HSE12 gives the (100) surface of V7Ru (I4/mmm) (8.4 Å film) a workfunction of 4.9 eV.
DFT (LDA) gives Sn substituting for Bi in a sheet of GeBiSbTe4 (1 in 4) (remark: doubtful: the k-mesh, or the interpolation on it, may be too coarse) a workfunction of 5.1 eV.
DFT (r2SCAN) predicts that a MgHf2Ir3(110) slab (P4/mmm) (d_slab = 8.9 Å) has a workfunction of 4.4 eV.
DFT (PBEsol) gives the (11-20) surface of TaRuGe (P-6m2) (6.4 Å film) a workfunction of 4.6 eV.